DFT results

According to DFT-r2SCAN, monoclinic PrPmO2(O2) in Cm has an electron effective mass me* at 13° from the (001) normal of 2.2 m_e and an electron effective mass perpendicular to that direction of 0.72 m_e.
According to DFT-r2SCAN, orthorhombic Mg5HfAu6 in Immm has a density of states at the Fermi level with spin-orbit coupling of 0.33 per eV per atom.